Simulation summary

r2SCAN+rVV10 gives the reaction Hf(dmae)* + Cl* + Hdmae(g) → Hf(dmae)2* + HCl(g) (dmae = 2-dimethylaminoethoxide) at a top Hf atom (originally bonded to 4 O and 3 Cl) on surface-chlorinated monoclinic HfO₂(1̄11) (Cl coverage: 9.2 atoms/nm²) (1.31 nm² supercell) (remark: not checked against measurements; includes the strain of a crowded layer; may include a rearrangement of the surface) a reaction energy of the ligand's uptake of -0.31 eV.

r2SCAN+rVV10 predicts that the reaction Al* + F* + Zn(C2H5)2(g) → Al(C2H5)* + ZnF(C2H5)(g) at the added Al atom (originally bonded to 5 F) on α-AlF₃(011̄2) with one extra AlF₃ formula unit (1.92 nm² supercell) (remark: not checked against measurements) has a reaction energy of the ligand's uptake of 0.64 eV.

HSE06-D3(BJ)//r2SCAN+rVV10 predicts that the reaction AlBr2* + F* + SiBr4(g) → AlBr3* + SiFBr3(g) at a top Al atom (originally bonded to 3 O and 3 F) on fluorinated α-Al2O3(0001), with 15.3 F per nm² (1.37 nm² cell) (remark: not checked against measurements; a state may be metastable) has a reaction energy of the ligand's uptake of 0.73 eV.

ωB97M-V//r2SCAN+rVV10 gives the reaction Hf(OCH3)2* + F* + CH3OH(g) → Hf(OCH3)3* + HF(g) at a top Hf atom (originally bonded to 6 F) on HfF4(100) (1.52 nm² cell) (remark: not checked against measurements; a state may be metastable) a reaction energy of the ligand's uptake of 0.37 eV.

rev-vdW-DF2//r2SCAN+rVV10 predicts that the reaction Zn* + F* + H2(g) → ZnH* + HF(g) at a top Zn atom (originally bonded to 5 F) on ZnF₂(110) (1.65 nm² supercell) (remark: not checked against measurements; a state may be metastable) has a reaction energy of the ligand's uptake of 1.16 eV.

RPBE//r2SCAN+rVV10 gives the reaction Hf* + pyridine(g) → Hf(py)* (py = pyridine) at a top Hf atom (originally bonded to 6 F) on HfF₄ in amorphous form (1.39 nm² supercell) (remark: not checked against measurements; one site of one small amorphous model) a reaction energy of the ligand's uptake of -0.75 eV.

HSE06-D3(BJ)//r2SCAN+rVV10 gives the reaction InCl* + F* + SiCl4(g) → InCl2* + SiFCl3(g) at a top In atom (originally bonded to 3 O and 3 F) on fluorinated bixbyite In₂O₃(111) with 3.4 F/nm² (1.78 nm² supercell) (remark: not checked against measurements; a state may be metastable) a reaction energy of the ligand's uptake of -0.95 eV.

ωB97M-V//r2SCAN+rVV10 gives the reaction Zr(hfac)* + F* + Hhfac(g) → Zr(hfac)2* + HF(g) at a top Zr atom (originally bonded to already come out onto the surface, 6.4 Å from its site, and has 6 F) on fluorine-terminated m-ZrO₂(1̄11) with a F surface density of 18.0 nm⁻² (surface: rebuilt, cell area: 1.33 nm²) (remark: not checked against measurements; crowded by its periodic images; the surface has many rebuilt forms, and lower ones may exist; the surface is metastable, as it has a lower form) a reaction energy of the ligand's uptake of -0.63 eV.